Computed values

When the reaction O-H* + MoO2Br2 → O-MoOBr2(OH)* on TiN(111) surface with a full O monolayer at bulk-continuation N sites, one in three O present as O-H (A = 0.93 nm² per cell) is calculated with optB88-vdW//r2SCAN+rVV10 (remark: r2SCAN+rVV10 missed its lab check on barriers; crowded by its periodic images; the adsorbed molecule is an ion), the activation energy from the adsorbed state is 0.08 eV. We ran B2GP-PLYP-D3(BJ)//ωB97X-D3(BJ) on dissociative ionization of gaseous Y(NH₂) to Y + NH₂⁺ + 2 e⁻ by electron impact (remark: not checked against measurements; an atom's spin-orbit lowering may be too small) and found that its 0 K thermochemical threshold energy is 15.40 eV. We ran r2SCAN-D4//ωB97X-D3(BJ) on the gas-phase electron-impact dissociative ionization WCl₂Br₂ + e⁻ → Br⁺ + WCl₂Br + 2e⁻ (remark: not checked against measurements) and found that its 0 K thermochemical threshold energy is 15.26 eV. When the gas-phase dissociation InMe2(NSi2H6)⁻ → InMe2⁻ + NSi2H6 is calculated with ωB97M-V//ωB97X-D3(BJ) (remark: not checked against measurements), the ΔE of dissociation at 0 K is 3.32 eV. We ran r2SCAN on r2SCAN+rVV10 geometries on a Ru atom (in C7H9Ru; bonded to 5 C, and to 3 O and Hf of the surface) of the adsorbed product of the step O-H* + Ru(EtCp)(dmpd) → O-Ru(EtCp)* + Hdmpd (dmpd = 2,4-dimethylpentadienyl) on hydroxylated monoclinic HfO2(-111), with 2.3 terminal OH and 2.3 bridging OH per nm² (coverage 0.76 per nm²) (remark: the product may have lower forms) and found that its ground-state Bader charge of Ru is 0.79 e, its net Bader charge of the core-ionized ruthenium atom, core-hole charge included is 0.61 e and its adsorbate's uptake of Bader electrons in response to core ionisation (overstates the charge transfer) is 0.45. We ran r2SCAN+rVV10 on the reaction Br* + H* → HBr(g) (recombinative desorption) at two neighbouring rebonded atoms at a step's foot (Si-Br and Si-H) on otherwise clean silicon (001) surface with (2×1) terraces separated by rebonded SB steps (A = 4.73 nm² per surface cell) (remark: not checked against measurements; a structure isn't fully relaxed; other bonds change too; the steps were kept buckled, though a level form with spins is lower in some methods) and found that its ΔE to the non-interacting products (reaction energy) is 3.20 eV. We ran r2SCAN with semicore states on an O atom (bonded to 1 In and 2 Ga at 1.87 to 2.02 Å) in amorphous In-Ga-Zn-O (In:Ga:Zn = 1:4:1) (sample 1, generated by quenching, no defect introduced) (remark: such values missed their lab check; a learned potential made the glass) and found that its C_Q(¹⁷O) is 7.10 MHz. When the gas-phase reaction GeEt2 → GeEt + Et is calculated with a collision-limit estimate on PBE0-D3(BJ) (remark: not checked against measurements), the maximum possible log10 k∞ at 200 °C, k∞ in s⁻¹ is -7.5, the maximum possible log10 k∞ at 300 °C, k∞ in s⁻¹ is -2.7 and the maximum possible log10 k∞ at 400 °C, k∞ in s⁻¹ is 0.6.